DFT results

According to r²SCAN ΔSCF, a Ga atom (neighbours O at 1.90, 1.92, 1.94, 1.97 and 2.02 Å; nearest metal Ga at 2.83 Å) in amorphous InGaZnO4 (cooled at 270 K/ps) (defect-free, quenched sample 6) (remark: not checked against measurements; a learned potential made the glass) has a core-level Ga 2p binding-energy shift (relative to its element's mean in the defect-free film) of 0.14 eV.